Compound	Space group	Theory	Result
Y₂ScZrSb₄	P2/m	r²SCAN+rVV10	formation energy -1.17 eV/atom
CrTi₃S₆	P3̄1c	HSE06	computed smallest direct band-gap energy Eg,dir 0.49 eV
Hf₂Nb₂Pd	I4/mmm	r2SCAN	ρλ product along the least favorable axis 16.4 ×10⁻¹⁶ Ω m²
CoS₂	C2/m	r2SCAN	3d-projected local density of states at the Fermi level per eV per cobalt atom 0.29; 3p-projected local density of states at the Fermi level per eV per sulfur atom 0.13
Li₂Ti₃O₇	P2₁/m	r²SCAN shifted to the HSE06 gap	refractive index extrapolated to infinite wavelength 2.08; electronic part of the relative permittivity (εel) 4.33; refractive index at 589 nm 2.14; Δn (long-wavelength limit) 0.078; birefringence Δn at 589 nm 0.088; Vd 26
Rb₂CeAs₂O₆	P3̄m1	r2SCAN	computed smallest direct band-gap energy Eg,dir 1.59 eV
GdClF2	Cmcm	r2SCAN	mean combined spin moment of each Gd atom and the polarization it induces 7 μB
Ba₃LaHf₂O₉	P3̄m1	r2SCAN	mean Ba Bader volume 24.3 Å³; mean La Bader volume 17.1 Å³; mean Hf Bader volume 9.8 Å³; mean O Bader volume 14.9 Å³